Formula; Space group; System; Method; Remark; Result
Ta3V2Mo3; Immm; -; PBEsol; -; ΔH_f -0.13 eV/atom
Nb4Ni; Fmmm; -; r2SCAN; -; "a 3.412 Å; cell parameter along the b axis 4.319 Å; lattice constant c 22.28 Å; theoretical density 8.706 g/cm3; ⟨d_NN⟩ 2.651 Å; minimum distance between any two atoms 2.584 Å"
ordered Ba0.5Ca0.5Rh3Ge2; P6/mmm, hexagonal; -; SCAN; doubtful: it includes the strain energy of another functional's geometry; formation energy referenced to the P6/mmm phases of BaRh3Ge2 and CaRh3Ge2 14.36 meV per atom
AgBSe2; P-1, triclinic; sheet, 1-layer slab; r2SCAN+rVV10; -; E_vac − E_CBM 3.93 eV